Calculations on RP Ba2SnO4 (I4/mmm, stress-free) with r2SCAN+rVV10 (remark: not checked against measurements) yield a fraction of O character at the top of the valence band of 0.93, a fraction of Ba character at the top of the valence band of 0.06, a fractional contribution of oxygen to the conduction band edge of 0.49, a fractional contribution of tin to the conduction band edge of 0.44 and a fractional contribution of barium to the conduction band edge of 0.07.

Calculations on CH3NH2 adsorbed on the (131) surface of C54-phase TiSi2 with mixed Si/Ti termination (lattice parameters a < b < c) with rev-vdW-DF2 yield a smallest bond length between N of the adsorbate and Ti of the surface of 2.22 Å, a C–H bond length in the adsorbate of 1.10 Å, a C–N bond length in the adsorbate of 1.49 Å and a N–H bond length in the adsorbate of 1.03 Å.

Calculations on the reaction Hf(NMe2)4 → HfC8H24N4(H)* (in which the surface's O-H bond parts, with what it took from the surface in brackets; Hf(NMe2)4 = tetrakis(dimethylamido)hafnium) at a full inhibitor layer of acetylacetone (enol) (bound by Hacac + OH* → C5H7O2* + H2O; 3.3 per nm²) on amorphous HfO2 surface with an OH density of 6.7 nm⁻² (1.19 nm² periodic slab, gas held at 10 Pa) with transition-state theory on rev-vdW-DF2//r2SCAN+rVV10 (remark: not checked against measurements; one patch of a glass that a learned potential made; the product can fall back, so it assumes a further step that takes 1 s; with estimated vibrations) yield a base-10 logarithm of the per-site net rate in s⁻¹ at 150 °C, assuming no competing reactions of -19.6, a base-10 logarithm of the per-site net rate in s⁻¹ at 250 °C, assuming no competing reactions of -19.9 and a base-10 logarithm of the per-site net rate in s⁻¹ at 350 °C, assuming no competing reactions of -20.0.

With r2SCAN+rVV10, we obtain for an isolated Mo adatom on Ta(110) with 25% Sn in the top layer (remark: not checked against measurements; the added element's arrangement is assumed) an adatom migration barrier for hopping in the most favorable direction of 1.483 eV and an activation energy for adatom exchange with a surface atom of 1.033 eV.

With RPBE//r2SCAN+rVV10, we obtain for the ligand transfer F* + Hhfac → hfac* + HF, which hands hfac to a top Y atom (originally bonded to 8 F) on YF3(010) (cell area 1.66 nm²) (remark: r2SCAN+rVV10 missed its lab check on barriers) an intrinsic activation energy (relative to the adsorbed reactant) of 0.54 eV, a saddle-point energy relative to the separated reactants of 1.04 eV and a reverse barrier height referenced to the adsorbed products of 0.25 eV.

With HISS, we obtain for extra H atom at an interstitial site near the amorphous HfO2/amorphous Al2O3 interface (1.4 Å from interface 2 in a-Al2O3, bonded to 1 O for q = +1 and to 2 Hf for q = -1) (remark: one site in one model; the H stays a proton, with its electrons on the stack's own atoms; not converged with the cell's size; its depth differs with its charge; the same calculation in HSE06 missed its lab check) a U_eff (q = 0) of -2.76 eV.

Calculations on a Ga atom (with a share of the trapped electrons; neighbours O at 1.83, 1.92 and 1.92 Å; nearest metal Zn at 2.57 Å; 4.31 Å from the defect) at interstitial H (charge -1; as a hydroxyl; nearest metals Zn at 2.4 Å, Zn at 2.5 Å, In at 2.7 Å, Zn at 2.8 Å and Zn at 3.3 Å) in amorphous In-Ga-Zn oxide (In:Ga:Zn = 1:1:2) with DFT-r2SCAN (remark: not checked against measurements; a learned potential made the glass; metals trap two of the electrons, and in HSE06 such forms are almost never as stable as charge +1; includes a lasting rearrangement of the glass; without the cell's charged background, about 0.2 eV higher per unit of positive charge; with the core hole its sign may differ) yield an initial-state contribution to the Ga 1s binding energy shift from the average over Ga atoms in the defect-free film of 0.04 eV and an initial-state gallium 1s core-electron binding energy minus that of the same atom without the defect of 0.12 eV.

With B2GP-PLYP-D3(BJ)//ωB97X-D3(BJ), we obtain for the gas-phase dissociative electron attachment e⁻ + Si(NMe2)2(OEt) → Si(NMe2)(OEt) + NMe2⁻ (remark: not checked against measurements) a 0 K thermochemical threshold energy of 1.43 eV.

Calculations on the aqueous oxidation of the Ge-H bond of GeH(GeH3)2-H (a cluster model of germanium) by H2O2 with HCl (1 mol dm⁻³ preassociated etchant, 3 further water molecules treated explicitly, oxidation in one elementary step) with PBE0-D3(BJ)/SMD//B3LYP-D4 (remark: this method missed its lab check; the change with temperature is unreliable; B3LYP-D4 and ωB97M-V disagree, so the saddle may be misplaced; ωB97M-V's barriers for Ge and SiGe are far above those from measured etch rates) yield a log10 of the per-bond transition state theory rate in s⁻¹ at 80 °C with 1 M preformed etchant complex of -3.9.

Calculations on the gas-phase dissociative ionization e⁻ + GeF4(PH3) → GeF3(PH3) + F⁺ + 2 e⁻ with ωB97M-V//ωB97X-D3(BJ) (remark: not checked against measurements) yield a 0 K thermochemical threshold energy of 22.50 eV.

With PBE0-D3(BJ)//ωB97X-D3(BJ), we obtain for the gas-phase dissociation LuH → Lu + H (remark: not checked against measurements; includes a large, rough spin-orbit shift; an atom's spin-orbit lowering may be too small) a ΔE_diss(0 K) of 2.95 eV.

With DFT-r2SCAN, we obtain for rhombohedral Al2O3 (space group R-3c) (corundum lattice, stretched along [10-10] with full lateral and shear relaxation) a deformation energy ΔE at 10.8% strain in tension of 102.1 meV/atom and a deformation energy ΔE at 12.5% strain in tension of 126.4 meV/atom.

Calculations on Ti at the Li position in ferroelectric LiTaO3 (space group R3c) with DD-RSH-CAM (remark: this method missed its lab check on levels) yield an emission linewidth at 300 K for hole capture by the +2 charge state of 0.80 eV.

With DFT-HSE06, we obtain for Mg on Ga's site in beta-Ga2O3 (space group C2/m) (charge +1, spin 1, on the Ga site with 6 O at a mean 2.00 Å, about C1 symmetry, nucleus: Ga with 4 O at 1.81 to 1.92 Å, 1.92 Å from the atom with the most spin) (remark: the isotropic part lacks core polarization) a gallium-69 contact hyperfine constant of -39.2 MHz and an anisotropic part (A∥ − a_iso)/2 of the ⁶⁹Ga hyperfine interaction of 1.05 MHz.

Calculations on an O atom (bonded to 1 Ga and 2 Zn; 3.93 Å from the defect) at an O vacancy holding two H (charge +2; as one H on metal and a hydroxyl; the missing O was bonded to 2 In and 1 Ga; nearest metals Ga at 1.9 Å, In at 2.0 Å, In at 2.3 Å, Ga at 3.3 Å and Zn at 3.6 Å) in amorphous InGaZnO4 (cooled at 3 K/ps) with DFT-r2SCAN (remark: such values missed their lab check; a learned potential made the glass) yield a ¹⁷O quadrupole coupling constant (C_Q) of 5.05 MHz and an EFG asymmetry parameter η of 0.48.

Calculations on the polar dissociation of an isolated YFCl2 molecule to YCl2⁺ and F⁻ by electron impact with r2SCAN-D4//ωB97X-D3(BJ) (remark: not checked against measurements) yield a 0 K thermochemical threshold energy of 10.02 eV.

With optB88-vdW//r2SCAN+rVV10, we obtain for MoOCl4 adsorbed on a full inhibitor layer of bis(dimethylamino)dimethylsilane (bound by SiMe2(NMe2)2 → SiC6H17N2* + ½ H2; 2.0 per nm²), less one molecule per cell, on clean (110) facet of Mo (supercell area of 1.54 nm²) (remark: not checked against measurements) an adsorption energy for molecular (undissociated) adsorption, negative if favourable of -6.03 eV.

With ωB97M-V//PBE0-D3(BJ), we obtain for the gas-phase reaction Ni(dmap)2 + H2O → Ni(OH)(dmap) + Hdmap (dmap: 1-dimethylamino-2-propoxo) (remark: not checked against measurements; unsure, as CCSD(T) disagrees; a ground state's spin is unsure) an enthalpy change of the reaction at 298 K of 89.6 kJ mol⁻¹, a Gibbs free energy of reaction at 298 K and 1 bar of 63 kJ mol⁻¹, a Gibbs free energy of reaction at 500 K and 1 bar of 45 kJ mol⁻¹ and a Gibbs free energy of reaction at 700 K and 1 bar of 27 kJ mol⁻¹.

Calculations on hexagonal LaIr3Ge2 (space group P6/mmm) (r2SCAN-optimized geometry) with LAK + Boltzmann transport with a constant relaxation time (remark: the same calculation in r2SCAN missed its lab check on Hall coefficients for a constant mean free path; so anisotropic that a polycrystal's value can lie far from the mean) yield an ordinary Hall effect (OHE) coefficient in a weak a-axis magnetic field at 295 K (negative for electrons) of 1.29 ×10⁻¹⁰ m³/C, a low-field ordinary R_H (295 K, H ∥ c) of -11.7 ×10⁻¹⁰ m³/C and an orientation-averaged normal Hall coefficient at 295 K (low field, negative for n-type conduction) of -3.04 ×10⁻¹⁰ m³/C.

Calculations on dichlorobis(cyclopentadienyl)hafnium adsorbed on a full inhibitor layer of bis(dimethylamino)dimethylsilane (bound by SiMe2(NMe2)2 → SiC6H17N2* + ½ H2; 1.9 per nm²) on clean (0001) facet of Ru (supercell area of 1.57 nm²) with optB88-vdW//r2SCAN+rVV10 (remark: not checked against measurements) yield an adsorption energy for molecular (undissociated) adsorption, negative if favourable of -0.81 eV.

Calculations on Al in place of Hf paired with a vacancy of O at the 180° domain wall on (110) in polar orthorhombic (Pca21) HfO2 (with the tetragonal pattern reversed and the polar layers in register, charge +1, defect at (0, 0, 0) and (0.25, -0.25, 0.25) of the non-polar parent's cell, 3-fold O site, one defect per 73 Å² of wall) with r2SCAN+rVV10 (remark: not checked against measurements; uncorrected for its images' field, which can attract the wall) yield a defect binding energy at the domain wall, where positive values favour binding of 0.782 eV and an absolute energy difference between the two domains of 0.000 eV.

Calculations on B in an interstitial site of the (112) symmetric tilt grain boundary about [1-10] in C11b WSi2 (1 solute atom per 0.82 nm²) with RPBE (remark: not checked against measurements) yield a Rice-Wang change in cleavage work per impurity atom (negative when embrittling), impurity left in place on cleavage of -0.03 eV.

Calculations on the O adatom on the Al-terminated Al3Ta(110) surface (most favorable site, 1.4 O atoms nm⁻²) with rev-vdW-DF2 (remark: this method missed its lab check on pure metals) yield an adsorption energy E_ad of oxygen with μ_O = E(H2O) − E(H2) (gas-phase molecules, E_ad < 0 exothermic) of -1.63 eV.

With PBEsol at r2SCAN's lattice, we obtain for interstitial O in beta-Si3N4 (space group P63/m) (charge 0, Cs symmetry) a d(O–N) at the defect of 1.504 Å.

With ωB97M-V/SMD//B3LYP-D4 with no outer waters, we obtain for the aqueous equilibrium [TeO(OH)5]⁻ + C6H6O2 ⇌ [TeO(C6H4O2)(OH)3]⁻ + 2 H2O (ligand, in any protonation state: catecholate) (remark: not checked against measurements, and ωB97M-V/SMD's mean absolute error on binding constants is 8.1 log units) a log K value for the reaction at 25 °C of 5.1 and a standard reaction free energy ΔG° at 25 °C of -29.1 kJ mol⁻¹.

Calculations on the gas-phase reaction Si(CH3)3(N(CH3)2) + cyclo[NHSiH2NHSiH2] → Si(CH3)3(NHSiH2NHSiH2N(CH3)2) (second reactant: a molecular model of a silazane ring of two Si; surface modeled: silicon nitride) with transition-state theory with Eckart tunneling on ωB97M-V//ωB97X-D3(BJ) (remark: not checked against measurements; a structure keeps a stray imaginary mode) yield a decadic logarithm of the fraction of reactive collisions in the infinite-pressure limit at 100 °C of -14.5, a decadic logarithm of the fraction of reactive collisions in the infinite-pressure limit at 200 °C of -13.1, a decadic logarithm of the fraction of reactive collisions in the infinite-pressure limit at 300 °C of -12.2 and a decadic logarithm of the fraction of reactive collisions in the infinite-pressure limit at 400 °C of -11.5.

Calculations on the reaction of HF with B(OH)2–OB(OH)2 (model compound for B2O3) that cleaves the B–O linkage in aqueous solution (associative attack at 1 molar etchant, with 3 more water molecules included explicitly) with ωB97M-V/SMD//B3LYP-D4 (remark: this method missed its lab check) yield a gas-phase electronic contribution to the activation free energy at 25 °C of -8.8 kJ mol⁻¹, an implicit-solvent correction to the activation free energy at 25 °C of 1.7 kJ mol⁻¹, a zero-point component ΔE_ZPE of the Gibbs activation energy at 25 °C of 4.3 kJ mol⁻¹, a thermal correction to ΔH‡ at 25 °C (ZPE not included) of -1.3 kJ mol⁻¹ and a contribution of the entropy of activation to ΔG‡ at 25 °C (−TΔS‡) of 53.1 kJ mol⁻¹.

With RPBE//rev-vdW-DF2, we obtain for the reaction O2* → 2 O* on Ir(111) precovered with 2.9 CH2CHCH2 per nm² (1.03 nm² cell) (remark: any barrier to entering the layer is left out) a transition-state energy relative to the gas-phase reactant of -0.73 eV.

Calculations on gaseous Ru(iPrCp)⁻ (triplet, anion of: (isopropylcyclopentadienyl)ruthenium) with ωB97M-V//ωB97X-D3(BJ) (remark: a ground state's spin is unsure) yield an electronic energy of the quintet relative to the triplet of -0.07 eV.

Calculations on interstitial C at the Σ7 (321)[-111] symmetric tilt grain boundary in CsCl-type RuAl (1 solute atom per 1.00 nm²) with DFT-r2SCAN (remark: not checked against measurements; the host has moments that may be an artifact) yield a Δ(2γ_int) per solute atom in the Rice-Wang model, solute at its most stable site on either fracture surface (negative = embrittling) of -0.35 eV, a solute-induced change in work of separation, with the solute at its most stable site on either fracture surface of -0.06 J m⁻² and an E_seg^FS (interstitial in bulk RuAl → lowest-energy site on either fracture surface, negative = bound) of -1.53 eV.

With DFT-r2SCAN, we obtain for an O vacancy near an interface of the HfO2/SiO2/Si(001) stack (1.1 Å into the amorphous HfO2 from interface 2, the first interface of SiO2 with HfO2, total charge 0, reaction: the O vacancy + H2 → 2 H on its cations) (remark: one path at one site in one model; the H2 is bound to the site; a doubtful saddle; no saddle lies above both ends; not checked against measurements) a relative energy of the transition state (zero: separated neutral site and H2 gas molecule) of 0.70 eV.

Calculations on the I_1 stacking fault on (0001) in hexagonal InN (space group P6_3mc) (3% tensile strain normal to the plane, including the work done against the constant normal stress) with PBEsol on r2SCAN geometries yield a −eΔφ across the fault, going toward the cation face (φ = electrostatic potential) of -0.061 eV.